DFT results

crystal	space group	case	method	remark	result
BeSnAsP	I2_12_12_1	V_As defect	DD-RSH-CAM	-	transition level above valence band (+1/0) 0.55 eV; transition level below conduction band (+1/0) 0.86 eV; transition level above valence band (0/-1) 0.92 eV; transition level below conduction band (0/-1) 0.49 eV
beta-Si3N4	P63/m	O on N's site next to O on N's site	HSE	-	transition level above valence band (+2/0) 3.06 eV; transition level below conduction band (+2/0) 2.72 eV
HgCd2Te2Se	Cmc21	N on Te's site	r²SCAN+rVV10 with HSE06 band edges	-	transition level above valence band (0/-1) 0.03 eV; transition level below conduction band (0/-1) 0.98 eV
InAlP2	I-42d	H_i defect	r²SCAN with HSE06 band edges	-	transition level above valence band (+1/-1) 1.40 eV; transition level below conduction band (+1/-1) 0.95 eV
ilmenite-type zinc metatitanate	-	Ti_i defect	HSE	-	transition level above valence band (+4/+3) 2.74 eV; transition level below conduction band (+4/+3) 2.14 eV; transition level above valence band (+3/+2) 3.21 eV; transition level below conduction band (+3/+2) 1.67 eV
silver zinc tin sulfide	I-42m	N_S defect	r²SCAN with HSE06 band edges	-	transition level above valence band (0/-1) 0.84 eV; transition level below conduction band (0/-1) 0.50 eV
CuNbO3	C2/m	V_Cu defect, site 4g at 0 0.15 0	r²SCAN with HSE06 band edges	further charges may be stable	transition level above valence band (0/-1) 0.51 eV; transition level below conduction band (0/-1) 1.70 eV
bismuth orthoborate	P2_1/c	O_i defect	r²SCAN with HSE06 band edges	further charges may be stable	transition level above valence band (-1/-2) 1.31 eV; transition level below conduction band (-1/-2) 3.12 eV
Ca3Ge2P4	P21/c	interstitial H	HSE	-	transition level above valence band (+1/-1) 1.17 eV; transition level below conduction band (+1/-1) 0.20 eV
ferroelectric LN	R3c	Y_Nb defect	r²SCAN with HSE06 band edges	further charges may be stable	transition level above valence band (+4/+2) 1.09 eV; transition level below conduction band (+4/+2) 3.94 eV; transition level above valence band (+2/-2) 1.32 eV; transition level below conduction band (+2/-2) 3.71 eV
tungstenite (tungsten disulphide)	P6_3/mmc	W_i defect	r²SCAN+rVV10 with HSE06 band edges	-	transition level above valence band (+3/+2) 0.19 eV; transition level below conduction band (+3/+2) 1.39 eV; transition level above valence band (+2/+1) 0.65 eV; transition level below conduction band (+2/+1) 0.93 eV; transition level above valence band (+1/0) 0.97 eV; transition level below conduction band (+1/0) 0.60 eV
Y3GaS6	Cmc2_1	Ga_S defect, site 4a at 0 0.46 0.77	HSE	further charges may be stable	transition level above valence band (0/-1) 2.29 eV; transition level below conduction band (0/-1) 0.80 eV; transition level above valence band (-1/-2) 2.75 eV; transition level below conduction band (-1/-2) 0.34 eV
Zn3TeS2	Cc	H_i defect	r²SCAN with HSE06 band edges	-	transition level above valence band (+1/-1) 1.48 eV; transition level below conduction band (+1/-1) 1.10 eV
BaCaMgSbP	Cmc2_1	O_Sb defect	r²SCAN+rVV10 with HSE06 band edges	-	transition level above valence band (+1/0) 1.20 eV; transition level below conduction band (+1/0) 0.10 eV
hexagonal-diamond germanium	-	V_Ge defect	r²SCAN with HSE06 band edges	In silicon so small a cell misses the pairing of the vacancy's bonds, so +1 comes out stable, which it isn't, and in r2SCAN the levels were 0.4 eV off	transition level above valence band (0/-1) 0.02 eV; transition level below conduction band (0/-1) 0.37 eV; transition level above valence band (-1/-2) 0.07 eV; transition level below conduction band (-1/-2) 0.31 eV
BiGeTe3	P-31m	H_i defect	r²SCAN+rVV10 with HSE06 band edges	-	transition level above valence band (+1/-1) 0.32 eV; transition level below conduction band (+1/-1) 0.43 eV